We ran r2SCAN on HSE06 geometries on a P atom occupying a Si lattice site neighboring a N-site vacancy (P_Si–V_N) in β-Si3N4 (charge -1, spin 1/2, on the N site with 3 Si at a mean 1.74 Å, about C1 symmetry, nucleus: P with 3 N at 1.74 to 1.78 Å, part of the defect and with the most spin) (remark: this charge is never the stable one) and found that its net spin within the atom's Voronoi cell is 0.218 electrons.
We ran PBEsol on HfO2:Si (Pca2₁, Si on 6.25% of cation sites) (on a (111) polar-phase template at -1% epitaxial strain, in its own energetically favored orientation, one Hf30Si2O64 quasirandom configuration) (remark: not checked against measurements) and found that its energy relative to the polar o-phase (Pca2_1) film is 0.0 meV per formula unit.
We ran PBEsol on an N vacancy in a stack of amorphous Al2O3 sandwiched between TaN(001) electrodes (at a depth of 4.4 Å into the electrode from interface 1, bonded to 6 Ta, 8.0×10¹³ cm⁻²) (remark: one site in one model; includes a wider rearrangement of the stack; only its sign was checked against measurements) and found that its ΔΦ_e, positive for increasing effective work function is 0.05 eV.
When a Ge-site vacancy neighboring interstitial F (V_Ge–F_i) in zinc-blende SiGe (an ordered alloy, charge -2, spin 1/2, about Cs symmetry, nucleus: F with 1 Si at 1.62 Å, part of the defect, 2.77 Å from the atom with the most spin) is calculated with PBEsol on HSE06 geometries, the net spin within the atom's Voronoi cell is 0.017 electrons.
We ran HSE06 on r2SCAN geometries on N vacancy at the a-type threading edge dislocation in AlN in No. 186 (Burgers vector 1/3⟨11-20⟩, line along [0001], glide plane (1-100), core structure: 4 ring, one defect per 10.0 Å of line) (remark: not checked against measurements) and found that its stable q (core site, E_F − E_V = E_g/2) is 1 e, its most stable charge state in the bulk with the Fermi level at mid-gap is 1 e, its core-site defect level (+3/+2) above bulk E_v is 1.28 eV, its core-site defect level (+2/+1) above bulk E_v is 2.20 eV, its core-site defect level (+1/0) above bulk E_v is 3.11 eV and its core-site defect level (0/-1) above bulk E_v is 3.38 eV.
When the gas-phase reaction [Mo(OEt)5]2 → 2 Mo(OEt)5 is calculated with a collision-limit estimate on ωB97M(2)//PBE0-D3(BJ) (remark: not checked against measurements; a ground state's spin is unsure), the log10 of the upper limit to the high-pressure-limit rate constant (s⁻¹) at 200 °C is 6.3, the log10 of the upper limit to the high-pressure-limit rate constant (s⁻¹) at 300 °C is 8.9 and the log10 of the upper limit to the high-pressure-limit rate constant (s⁻¹) at 400 °C is 10.8.
When HBr on the GaN(0001) surface with 3/4 ML OH and 1/4 ML H2O on the top Ga atoms (not dissociated, surface concentration 0.95E14 cm-2) is calculated with r2SCAN+rVV10 (remark: the slab has an unscreened polarization field; the surface is metastable, as it has a lower form; at best metastable, as a reacted form is lower in r2SCAN+rVV10), the Br-H(ads)···O hydrogen bond length (shortest, H···O) is 1.95 angstrom and the largest-magnitude change in Br-H bond length on adsorption (signed) is 0.019 angstrom.
When an O atom (bonded to 3 In and 1 Zn; 3.48 Å from the defect) at an O vacancy (charge +2; the missing O was bonded to 2 In and 2 Zn; nearest metals Zn at 2.1 Å, In at 2.3 Å, In at 2.5 Å, Zn at 3.0 Å and Zn at 3.1 Å) in indium zinc oxide (amorphous, 1 In per 1 Zn) is calculated with HSE06 on r2SCAN geometries (remark: such values missed their lab check; a learned potential made the glass; the sign means little, as η is near 1), the ¹⁷O quadrupolar coupling constant C_Q is 1.76 MHz.
When the reaction [C6H6N]* + Hf(MeCp)2Me2 → Me* + [C6H6N]Hf(MeCp)2Me (Hf(MeCp)2Me2 = dimethylbis(methylcyclopentadienyl)hafnium) at a full inhibitor layer of aniline (bound by aniline + OH* → C6H6N* + H2O; 4.2 per nm²) on amorphous HfO2 surface bearing 6.7 OH groups per nm² (1.19 nm² periodic slab, gas held at 10 Pa) is calculated with transition-state theory on HSE06-D3(BJ)//r2SCAN+rVV10 (remark: not checked against measurements; a higher saddle may lie on the way; from a constrained structure, not a true saddle; one patch of a glass that a learned potential made; with estimated vibrations), the log10(k_rev/s⁻¹) at 250 °C is -9.4 and the decadic logarithm of the reaction probability per incident molecule at 250 °C is -22.4.
We ran RPBE//r2SCAN+rVV10 on the reaction O(surface) + H2S(g) → S(surface) + H2O(g) on initially clean a-InGaZnO4 with substitutional S_O at an areal density of 3.4 nm⁻² (surface unit cell of 1.16 nm²) (remark: not checked against measurements; one patch of a glass that a learned potential made) and found that its mean differential reaction energy over the range from zero to this coverage is -1.11 eV and its mean reaction energy between 1.7 nm⁻² and this coverage is -0.93 eV.
We ran transition-state theory on HSE06-D3(BJ)//r2SCAN+rVV10 on the reaction O-H* + Hf(MeCp)2Me(OMe) → O-Hf(MeCp)2(OMe)* + CH4 (Hf(MeCp)2Me(OMe) = methoxo(methyl)bis(methylcyclopentadienyl)hafnium) at a full inhibitor layer of acetic acid (bound by AcOH + OH* → C2H3O2* + H2O; 3.4 per nm²) on amorphous SiO2 with 4.1 OH per nm² (1.45 nm² cell, gas at 10 Pa) (remark: not checked against measurements; a spectator ligand has slipped on or left its metal; one patch of a glass that a learned potential made; the slab has a lower form; with estimated vibrations) and found that its log10 of the net turnover frequency in s⁻¹ at 150 °C, neglecting competing reactions is -15.5, its log10 of the net turnover frequency in s⁻¹ at 250 °C, neglecting competing reactions is -13.2 and its log10 of the net turnover frequency in s⁻¹ at 350 °C, neglecting competing reactions is -11.7.
When the aqueous cleavage of the Ge-Si bond of GeH3-SiH3 (a cluster model of SiGe) by F⁻ (3 further explicit waters, etchant at 1 mol/L, direct path with no adduct) is calculated with ωB97M-V/SMD//B3LYP-D4 (remark: this method missed its lab check; no saddle was found, so a constrained structure stands in for it), the electronic energy of the first transition state relative to the separated reactants (Ge-F forms and Ge-Si breaks) is 106.6 kJ/mol and the electronic energy of transition state 2, where the germanium–oxygen bond forms, relative to infinitely separated reactants is 108.7 kJ/mol.
We ran PBE0-D3(BJ) on the gas-phase reaction InH2(NMe2) → InH3 + MeN=CH2 and found that its absolute value of the TS imaginary frequency is 758 cm^-1, its r‡(C···H), breaking is 1.685 angstrom, its r‡(In···N), breaking is 2.292 angstrom and its length of the incipient In-H bond at the first-order saddle point is 1.904 angstrom.
We ran HSE06 on r2SCAN geometries on an O atom (bonded to 1 In and 2 Ga; 3.94 Å from the defect) at an O vacancy (charge +2; the missing O was bonded to 2 In and 2 Zn; nearest metals In at 2.0 Å, Zn at 2.4 Å, In at 2.7 Å, Zn at 2.8 Å and In at 3.4 Å) in a-In–Ga–Zn–O with cation ratio In:Ga:Zn = 4:1:1 (remark: such values missed their lab check; a learned potential made the glass; includes a lasting rearrangement of the glass) and found that its ¹⁷O quadrupolar coupling constant C_Q is 5.18 MHz.
When an O atom (bonded to 3 Si at 1.77 to 1.80 Å; 0.2 Å from the defect's centre; 3.6 Å into the amorphous Si4O5N2 from the interface) at an N vacancy (charge +1; 3.7 Å into the amorphous Si4O5N2 from the interface) in a stack of Si4O5N2 on Si(001) is calculated with HSE06 ΔSCF (remark: atoms' shifts narrowly missed their lab check; one small model of the interface; atoms move off their sites), the O 1s core-level shift relative to the same atom in the defect-free structure is 3.33 eV.
We ran transition-state theory on r2SCAN-D4//PBE0-D3(BJ) on the gas-phase reaction Ti(iBu)Cl3 → TiHCl3 + Me2C=CH2 (remark: not checked against measurements; the saddle lies below the separated products) and found that its log10 of the first-order rate coefficient at the high-pressure limit, in s⁻¹, at 200 °C is 0.3, its log10 of the first-order rate coefficient at the high-pressure limit, in s⁻¹, at 300 °C is 2.5 and its log10 of the first-order rate coefficient at the high-pressure limit, in s⁻¹, at 400 °C is 4.1.
When an N atom (in C9H17N2Zr; bonded to 2 C and Zr) of reacted ZrCp(NMe2)3 (split into C9H17N2Zr (on Mo and O) and C2H6N (on Mo)) on Mo(110) surface with a 1/2 ML (2×1) oxygen overlayer in threefold sites (adsorbed at an areal density of 0.89/nm²) is calculated with r2SCAN+rVV10 (remark: other products may be lower), the minimum N–C bond length is 1.45 angstrom, the largest bond length d(N–C) is 1.46 angstrom, the interatomic distance between bonded N and Zr atoms is 2.09 angstrom and the z − z(top heavy atom of the adsorbate-free surface) is 3.0 angstrom.
We ran r2SCAN+rVV10//rev-vdW-DF2 on CHNH2(ads) → CNH2(ads) + H(ads) on CoAl(110) with mixed Al/Co termination (remark: not checked against measurements; the slab's lower magnetic state isn't used) and found that its surface reaction energy ΔE, each adsorbate in its own cell is -1.02 eV.
We ran PBEsol ΔSCF on r2SCAN geometries on an O-site vacancy (V_O) in rhombohedral perovskite LaAlO3 (charge 0, atom: O with 2 Al at 1.90 to 1.92 Å and 4 La at 2.55 to 2.80 Å, 2.7 Å from the defect) (remark: such values missed their lab check) and found that its O 1s core-level shift (CLS) referenced to the ideal bulk crystal is 0.04 eV.
When single W atom on a suspended 1T-PtSe2 monolayer containing a single Pt vacancy is calculated with RPBE on r2SCAN+rVV10 geometries (remark: the same calculation in r2SCAN+rVV10 missed its lab check; may not be converged; the atom pulls one of the sheet's from its place; a much deeper state that heals the lattice may be missing), the adsorption energy at the most stable site, relative to the isolated atom (positive = bound) is 9.25 eV.
We ran r2SCAN on a Ga atom (bonded to 4 O at 1.85 to 1.91 Å) in indium gallium oxide (amorphous, 1 In per 5 Ga) (non-defective cell, melt-quench realization 1) (remark: such values missed their lab check; a learned potential made the glass) and found that its C_Q(⁷¹Ga) is -21.3 MHz and its EFG asymmetry parameter η is 0.60.
We ran PBE0-D3(BJ) on gaseous AsEtCl2 and found that its As-C bond length (central atom to ligand) is 1.962 angstrom, its As-Cl bond length (central atom to ligand) is 2.185 angstrom, its IAO atomic charge at the As center is 0.73 e and its net Bader charge on the As center is 1.19 e.
When F on O's site in a stack of monoclinic HfO2(010) between TiN(001) electrodes with 7.5 more O per nm² (site in the monoclinic-phase HfO2 film with 3 Hf bonds, 7.4 Å from the electrode's outermost plane at interface 1, 9.4×10¹³ cm⁻²) is calculated with LAK (remark: one site in one model; not checked against measurements), the E_form (E_F = electrode Fermi level, μ referenced to molecular F2 and O2) is -0.36 eV.
We ran transition-state theory on rev-vdW-DF2//r2SCAN+rVV10 on RuO4 adsorbed on a full inhibitor layer of hexafluoroacetylacetone (enol) (bound by Hhfac → C5HO2F6* + ½ H2; 2.7 per nm²), less one molecule per cell, on bare (111) face of copper (1.48 nm² periodic slab, gas held at 10 Pa) (remark: not checked against measurements; with estimated vibrations) and found that its log10 θ_mol,eq (fractional, non-reactive) at 250 °C is 0.0.
When gaseous AlF(NH2)2 (name: diamidofluoroaluminium) is calculated with binary-encounter-Bethe (BEB) theory on Hartree-Fock orbitals with an ωB97M-V threshold (remark: not checked against measurements), the total electron ionization cross section at 10 eV is 0.0226 Å², the total electron ionization cross section at 12 eV is 0.328 Å², the total electron ionization cross section at 15 eV is 0.963 Å², the total electron ionization cross section at 20 eV is 2.49 Å², the total electron ionization cross section at 30 eV is 5.10 Å² and the total electron ionization cross section at 50 eV is 7.52 Å².
When interstitial Mo in diamond cubic Si in Fd-3m (in its lowest form at each charge) is calculated with r2SCAN, the isotropic elastic dipole in charge state 0 (positive for lattice expansion) is 1.7 eV.
We ran r2SCAN on an O atom (bonded to 3 In and 1 Zn; 2.60 Å from the defect) at interstitial H (charge -1; as H on metal; nearest metals In at 1.8 Å, In at 2.0 Å, Ga at 2.1 Å, In at 2.6 Å and In at 3.5 Å) in a-In–Ga–Zn–O with cation ratio In:Ga:Zn = 4:2:3 (remark: not checked against measurements; a learned potential made the glass; usually not the lowest form at this charge; without the cell's charged background, about 0.2 eV higher per unit of positive charge; with the core hole its sign may differ) and found that its initial-state O 1s core-level binding energy shift relative to the O average in the defect-free film is -0.07 eV and its initial-state ΔBE(O 1s) vs. the same atom without the defect is -0.31 eV.
We ran PBEsol on wurtzite AlN with Ga on 12.5% of the cation sites and Y on 12.5% of the cation sites (stress-free, one quasi-random Al36Ga6Y6N48 cell) (remark: the same calculation in r2SCAN+rVV10 missed its lab check) and found that its piezoelectric coupling coefficient k_t^2 is 9.3 %.
When a Si dangling bond (backed by three Si) near the interface of SiO2 on Si(001) (model 3) (0.9 Å into the Si from interface 2, Fermi level at the VBM of Si, against H2 molecules) is calculated with r2SCAN (remark: one site in one model; not checked against measurements), the defect formation energy at charge +1, measured from the H-passivated configuration of the site is 1.35 eV, the defect formation energy at charge 0, measured from the H-passivated configuration of the site is 1.05 eV and the defect formation energy at charge -1, measured from the H-passivated configuration of the site is 1.73 eV.
When the gas-phase ligand-exchange reaction CuCl + Zn(C2H5)2 → Cu(C2H5) + Zn(C2H5)Cl is calculated with ωB97X-D3(BJ), the reaction entropy change ΔS at 298 K and a pressure of 1 bar is 7.0 J/(mol K) and the ΔZPE of reaction is 0.9 kJ/mol.
We ran RPBE on rescaled r2SCAN geometries (VASP) on interstitial boron at an intrinsic stacking fault on the (111) plane of Al in No. 225 (remark: not checked against measurements) and found that its segregation energy for the most stable site in the planar fault, with negative values meaning binding is -0.431 eV.
When Si–Si bond breaking by H3PO4 attack on SiH(SiH3)(OH)-SiH3 in water (cluster model for Si) (3 additional explicit waters, etchant concentration 1 mol/L, direct mechanism with no adduct formation, alternative to the lowest-energy path located) is calculated with DLPNO-CCSD(T)/CBS//B3LYP-D4 plus ωB97M-V/SMD solvation (remark: this method missed its lab check), the Gibbs energy of activation at 25 °C taken as the largest increase from the reactants or any preceding minimum is 128.3 kJ/mol.